First-principles data

BLYP predicts that Ge₄Si₃ (R3m, no. 160) (-3.6% biaxial strain in the (0001) plane, other dimensions held) has a calculated E_g^dir of 1.171 eV.
PET-OMat-S (machine-learned potential) predicts that WSiC₂ (P3m1, no. 156) (+2.25% biaxial strain in the (0001) plane, other dimensions held) has a lowest zone-center optical phonon frequency (negative if imaginary) of 139.8 cm^-1.
PBE+D3(BJ) predicts that AlInN₂ (P-4m2, no. 115) has a volume of 12.9 Å3/atom.
LDA gives NbTaLi₂O₆ (Pmm2, no. 25) a hole conductivity effective mass (directional harmonic mean) of 1.614 m0.
r²SCAN gives BaSb2 (P21/m) (remark: doubtful) a density of states within about 0.2 eV of the Fermi energy of 0.090 states/eV per atom.
SevenNet-0 (machine-learned potential) gives InPdAu (P6₃/mmc, no. 194) a volume of 18.2 Å3/atom.
PET-MAD-S 1.6 (machine-learned potential) gives TaTiGe₂Si₂ (F222, no. 22) an E_f of -0.39 eV/atom.
GGA-PBE gives Sn₂PbBaO₆ (I-42m, no. 121) a CBM effective mass of 0.48 m0.